Calculated properties

(110) CoF2, reaction Co* + F* + SiCl4(g) → CoCl* + SiFCl3(g) at a top Co atom (originally bonded to 5 F), 1.25 nm² supercell; rev-vdW-DF2//r2SCAN+rVV10 (remark: not checked against measurements; its electronic state is in doubt); ΔE_uptake of the ligand: -0.96 eV
polar orthorhombic (Pca21) Hf0.5Zr0.5O2 with Ce on 12.5% of the cation sites, clamped to the polar phase's (001) plane at +2% biaxial strain, in its own lowest orientation, one quasi-random Hf14Zr14Ce4O64 cell; HSE06 on r2SCAN+rVV10 geometries (remark: not checked against measurements); HOMO energy relative to the polar Pca2_1 film, anion-aligned: -0.01 eV; CBM position referenced to the CBM of the polar Pca21 film, using anion alignment: 0.05 eV
amorphous indium zinc oxide with an atomic In:Zn ratio of 1:1, In atom (bonded to 6 O; 3.92 Å from the defect) at interstitial H (charge -1; as H on metal; nearest metals In at 1.9 Å, In at 2.0 Å, In at 2.6 Å, In at 3.2 Å and In at 3.5 Å); HSE06 on r2SCAN geometries (remark: such values missed their lab check, which had only other elements; a learned potential made the glass; usually not the lowest form at this charge; the sign means little, as η is near 1); ¹¹⁵In NQCC (C_Q): -85 MHz
reaction Ru(cymene)(tmm)* → Ru(tmm)* + cymene* on Ru(0001) precovered with 7.5 O per nm², 1.59 nm² cell, cymene: p-cymene, tmm: trimethylenemethane; RPBE//rev-vdW-DF2 (remark: the path may rise further; only an estimate, as no saddle converged; the reactant is unbound in this method, so this means little); activation barrier relative to the adsorbed reactant: 2.09 eV